r²SCAN+D3(BJ) predicts that NbWMo₂S₈ [Pmm2] ((010) plane strained biaxially by -1%) has a DOS within ~0.4 eV of E_F of 0.213 states/eV per atom, an elastic strain energy of 3.255 meV per atom and an average in-plane normal stress (+ tensile, − compressive) of -2.865 GPa.